Computed values

According to optB88-vdW on rev-vdW-DF2 geometries, an ordered monolayer of the thiol C10H5F17S (R-SH → RS* + ½ H2, R = 1H,1H,2H,2H-perfluorodecyl) on bare TiC(100) (3.57 molecules per nm², 2 per cell) (remark: not checked against measurements; noisy by about 0.05 eV) has a bare-surface work function Φ_0 of 4.68 eV.